{"compound": "α-cristobalite SiO2(101) with 4.9 single silanols per nm²", "system": "Sb atom (in C6H18BiClSbSi2; bonded to 2 Si and Bi) of the adsorbed product of the step O-BiCl2* + Sb(SiMe3)3 → O-BiCl(Sb(SiMe3)2)* + SiMe3Cl (earlier: BiCl3 binds at O-H and loses Cl as HCl), coverage 0.61 per nm²", "method": "HSE06 ΔSCF on r²SCAN+rVV10 geometries", "remark": "not checked against measurements; the product may have lower forms; less sure, as electrons probably drifted into a level that the hole pulls down", "core-level Sb 3d5/2 binding-energy shift (relative to Sb bonded to 3 Si in gaseous Sb(SiMe3)3) [eV]": 0.22}